At the DFT (PBEsol) level, LiCu2BiS4 (I-42m) (+1.5% biaxial strain in the (001) plane) shows an average volume per atom of 21 Å³ per atom.

At the TM level, Sr2CdS3 (Immm) shows a formation energy per atom of -1.7 eV/atom.

At the DFT (PBEsol) level, tetragonal Cs2PbCl4Br2 (I4/mmm) (remark: doubtful) shows a mean clamped-ion dielectric constant of 3.710 and a n_∞ (orientational average) of 1.926.

At the RPA@r2SCAN level, trigonal LiInS2 (P3m1) shows a formation energy per atom of -1.1 eV/atom.

At the optB88-vdW level, cubic TiCr2Mn (F-43m) shows a D(E) averaged from about 0.2 eV below to about 0.2 eV above E_F of 0.731 states/eV per atom and a Fermi velocity averaged over the Fermi surface of 3.901 10⁵ m/s.

At the DFT (LDA) level, rhombohedral NaAg2ScCl6 (R-3) shows a ΔE_mix vs. R-3 Na3ScCl6 and R-3 Ag3ScCl6 of -2.060 meV per atom.

At the PET-MAD-S 1.6 (machine-learned potential) level, Ba2BN2H (R-3m) shows a bulk elastic modulus of 32 GPa.

At the EAM (force field) level, tetragonal WCo3Al2 (P4/mmm) (remark: doubtful: it relaxed to a cell whose proportions differ from the given one's by over 8%; without LO-TO splitting) shows a highest optical phonon frequency at Γ of 291 1/cm.

According to SG4, hexagonal HfCu2 (P6/mmm) (under biaxial strain of +2.25% in the (0001) plane) has a computed band gap E_g of 0.0 eV.

According to PET-OMat-S (machine-learned potential), zinc-blende HgSe (F-43m) (under biaxial strain of +2% in the (110) plane) has a strain energy of 5.243 meV per atom and a mean in-plane stress σ_∥ (positive = tensile) of 1.346 GPa.

At the HISS level, tetragonal WPt2Ni (I4/mmm) shows a D(E) averaged from about 0.2 eV below to about 0.2 eV above E_F of 0.391 states/eV per atom, a Fermi velocity averaged over the Fermi surface of 5.036 10⁵ m/s, a modulus of rigidity (Hill average) of 137.8 GPa, a Young's modulus (Voigt–Reuss–Hill average) of 362.5 GPa, a c11 of 428.5 GPa and a c12 of 291.1 GPa.

At the r2SCAN+SOC level, monoclinic CsRb3Tl2In2Te4 (Pm) shows an average volume per atom of 43 Å³ per atom.

According to DFT (r2SCAN), Hg2ZnSeTe2 (Imm2) (-2.4% uniaxial strain along [100]) has a longest Se bond length in the first coordination shell of 2.700 Å and an average strain perpendicular to the loading direction of 0.783 %.

At the DSH level, tetragonal AgAlSiS4 (I-4) shows a computed band gap E_g of 4.2 eV.

At the DFT (r2SCAN) level, tetragonal Ca3BeN2O (P4/mmm) shows a formation energy per atom of -1.7 eV/atom.

According to DFT (PBEsol), cubic Fr2LuAgBr6 (Fm-3m) (+1.5% strain along the [110] axis, no transverse cell relaxation) has an ε(0) of 11.

At the DFT (PBEsol) level, NaAl2BiO6 (R3) (remark: doubtful) shows a hole conductivity effective mass (directional harmonic mean) of 2.959 m0.

According to SevenNet-l3i5+D3(BJ) (machine-learned potential), monoclinic SO3 (P2_1/c) (+2.25% equibiaxial strain in (001), other strain components zero) (remark: without LO-TO splitting) has a highest optical phonon frequency at Γ of 1429 1/cm.

According to DFT (r2SCAN), RuNi4Al5 (P4/mmm) has a ρ of 6.459 g cm⁻³, a mean NN distance of 2.500 Å, a lattice parameter a of 2.921 Å, a c lattice constant of 14.18 Å and an average Ni-site bond length (14 nearest neighbors) of 2.666 Å.

At the DFT (PBEsol) level, MgYAuGa (F-43m) shows a frequency of the lowest Γ-point optical mode (negative values denote imaginary frequencies) of 87.34 1/cm.

At the rSCAN level, tetragonal AsVO4 (I4_1/amd) (remark: doubtful: it includes the strain energy of another functional's geometry) shows a formation energy per atom of -1.8 eV/atom.

At the DFT (PBEsol) level, orthorhombic TaNbC (Fmmm) shows a bulk elastic modulus of 277 GPa.

At the hybrid DFT (HSE06) level, monoclinic SrGeP2O8 (C2/m) (-0.5% uniaxial strain parallel to [010]) shows a computed E_g^dir of 6.676 eV.

According to DFT (PBEsol), tetragonal MgMoAu2 (P4/mmm) has a c33 of 193.1 GPa, a c44 of 85.74 GPa, a Poisson's ratio (Hill) of 0.353, a longitudinal wave speed c_L in a polycrystal of 4.087 km s⁻¹, a polycrystalline shear wave velocity of 1.949 km s⁻¹ and a Debye temperature (elastic) of 257.3 K.

According to PET-OMAD-S (machine-learned potential), rhombohedral MgCd3Te4 (R3m) has an average volume per atom of 34 Å³ per atom.

At the PET-OMat-S (machine-learned potential) level, CdAg2SnS4 (I-4) shows a formation energy per atom of -0.4 eV/atom. In experiments on CdAg2SnS4 (phase not stated), the formation enthalpy is -383.3 kJ/mol (298 K).

According to LAK, monoclinic SrGeNb2O8 (C2/m) (under biaxial strain of -1% in the (001) plane) has a computed E_g^dir of 4.892 eV.

According to revTPSS, tetragonal RbKCaH4 (I4mm) (applied [001]–[100] shear of +1.8%) has a strain energy of 0.209 meV per atom and a shear stress of 0.195 GPa.

According to DFT (PBEsol), MgBe7S5Se3 (P3m1) has a hole conductivity effective mass (directional harmonic mean) of 0.574 m0, a modulus of rigidity (Hill average) of 46.14 GPa, a Young's modulus (Voigt–Reuss–Hill average) of 116.8 GPa, a c11 of 153.8 GPa and a c12 of 50.61 GPa.

According to rev-vdW-DF2, YScInGa (F-43m) (remark: doubtful: it includes the strain energy of another functional's geometry) has a formation energy per atom of -0.5 eV/atom.

At the PET-MAD-S 1.6+D3(BJ) (machine-learned potential) level, monoclinic Al2Ga2TeSe2S (Pm) shows a modulus of rigidity (Hill average) of 17.69 GPa, a Young's modulus (Voigt–Reuss–Hill average) of 44.14 GPa, an ω_max(Γ) of the simulation cell of 403.3 1/cm, a ΔE_mix vs. Pm Ga4TeSe2S and Pm Al4TeSe2S of -27.88 meV per atom and a Poisson's ratio (Hill) of 0.247.

At the DFT (PBEsol) level, Cs3KH4O4 (P1) shows a mean clamped-ion dielectric constant of 2.978 and a n_∞ (orientational average) of 1.726.